Computed values

- rhombohedral Ru₂Ta₃ (R-3m, No. 166): MACE-MPA-0 (machine-learned potential) second-order elastic constant C11 217.3 GPa, second-order elastic constant C12 147.3 GPa, second-order elastic constant C13 184.2 GPa, second-order elastic constant C33 303.0 GPa, second-order elastic constant C44 3.95 GPa
- Co3CuInSn (P3m1): SevenNet-l3i5 (machine-learned potential) second-order elastic constant C11 232.8 GPa, second-order elastic constant C12 130.9 GPa, second-order elastic constant C13 93.71 GPa, second-order elastic constant C33 251.4 GPa, second-order elastic constant C44 22.27 GPa
- CsCuC2 (P42/mmc): PET-OMat-S+D3(BJ) (machine-learned potential) second-order elastic constant C11 149.9 GPa, second-order elastic constant C12 1.78 GPa, second-order elastic constant C13 5.92 GPa, second-order elastic constant C33 17.64 GPa, second-order elastic constant C44 0.59 GPa
- tetragonal HfTa₂Zn₃ (P4/mmm, No. 123): DFT-PBEsol (remark: doubtful: the cell is unstable against strain in DFT) second-order elastic constant C11 139.5 GPa, second-order elastic constant C12 189.0 GPa, second-order elastic constant C13 122.1 GPa, second-order elastic constant C33 233.2 GPa, second-order elastic constant C44 80.22 GPa
- cubic Hg₇In (Fm-3m, No. 225): PET-OMat-S (machine-learned potential) second-order elastic constant C11 20.70 GPa, second-order elastic constant C12 24.46 GPa, second-order elastic constant C44 -0.06 GPa
- cubic AlCuPtRu (F-43m, No. 216): MACE-MPA-0 (machine-learned potential) second-order elastic constant C11 152.5 GPa, second-order elastic constant C12 195.4 GPa, second-order elastic constant C44 70.79 GPa
- fcc molybdenum: PET-MAD-S 1.6 (machine-learned potential) (remark: doubtful: the cell is unstable against strain in DFT) second-order elastic constant C11 76.72 GPa, second-order elastic constant C12 206.1 GPa, second-order elastic constant C44 -39.91 GPa
- cubic FeGaIrNi (F-43m, No. 216): DFT-PBEsol (remark: doubtful: the cell is unstable against strain in DFT) second-order elastic constant C11 192.0 GPa, second-order elastic constant C12 233.3 GPa, second-order elastic constant C44 108.3 GPa
- tetragonal Ni₂RuSi₂ (I4/mmm, No. 139): SevenNet-0 (machine-learned potential) second-order elastic constant C11 102.0 GPa, second-order elastic constant C12 323.2 GPa, second-order elastic constant C13 197.2 GPa, second-order elastic constant C33 289.6 GPa, second-order elastic constant C44 -56.91 GPa
- tetragonal As₂CaGe (I-42d, No. 122), P = 0.5 GPa: DFT-r2SCAN second-order elastic constant C11 120.1 GPa, second-order elastic constant C12 47.38 GPa, second-order elastic constant C13 35.94 GPa, second-order elastic constant C33 37.95 GPa, second-order elastic constant C44 16.58 GPa
- Pd3Cu2AgIn2 (R3m): SevenNet-0 (machine-learned potential) second-order elastic constant C11 159.0 GPa, second-order elastic constant C12 113.9 GPa, second-order elastic constant C13 95.00 GPa, second-order elastic constant C33 174.0 GPa, second-order elastic constant C44 6.02 GPa
- cubic BaCa₃O₄ (Pm-3m, No. 221), lattice parameters set to SrCa₃O₄ values: DFT-HSE06 (remark: doubtful: two programs disagree under PBEsol) second-order elastic constant C11 269.7 GPa, VRH Poisson's ratio 0.287, polycrystalline P-wave velocity 7.238 km s⁻¹
- tetragonal CaGeLi₂Se₄ (I-42m, No. 121), lattice parameters set to Li₂PbGeSe₄ values: PET-OMat-S (machine-learned potential) second-order elastic constant C11 58.70 GPa, second-order elastic constant C12 13.73 GPa, second-order elastic constant C13 28.51 GPa, second-order elastic constant C33 20.85 GPa, second-order elastic constant C44 17.24 GPa
- tetragonal BiCu₂ScSe₄ (I-42m, No. 121): MACE-MPA-0 (machine-learned potential) second-order elastic constant C11 49.69 GPa, second-order elastic constant C12 42.03 GPa, second-order elastic constant C13 41.33 GPa, second-order elastic constant C33 59.54 GPa, second-order elastic constant C44 -52.50 GPa
- Nb2Hf2C3 (R3m): MACE-MPA-0 (machine-learned potential) second-order elastic constant C11 406.8 GPa, second-order elastic constant C12 137.8 GPa, second-order elastic constant C13 134.2 GPa, second-order elastic constant C33 352.1 GPa, second-order elastic constant C44 -18.10 GPa
- tetragonal N₂PY₂ (I4/mmm, No. 139): MACE-MPA-0 (machine-learned potential) (remark: doubtful: the cell is unstable against strain in DFT) second-order elastic constant C11 87.42 GPa, second-order elastic constant C12 47.24 GPa, second-order elastic constant C13 43.66 GPa, second-order elastic constant C33 52.17 GPa, second-order elastic constant C44 -2.42 GPa